Q: What does PBEsol give for rock salt AlN with Ca on 8.33% of the cation sites and V on 4.17% of the cation sites (stress-free, one quasi-random Al42Ca4V2N48 cell) (remark: the same calculation in HSE06 missed its lab check)?
A: The calculated band gap (counting any defect levels) is 0.68 eV.

Task: estimate the a mean-field microkinetic model on r2SCAN+rVV10//rev-vdW-DF2 (worse than guessing on published processes) result for thermal ALD of Ru on Ru(0001) from Ru(CH2CHCHCH2)(CO)3, then CH3CH2I, then H2 (doses: 10 Pa for 2 s then 100 Pa for 10 s then 100 Pa for 10 s, with 5 s purges) (remark: this model missed its lab check; the precursor already loosens a ligand as it lands; the model has no sink for the precursor's carbon, so any that stays limits growth).
Answer: lowest temperature of the ALD window (scanned from 50 to 400 °C) 350 °C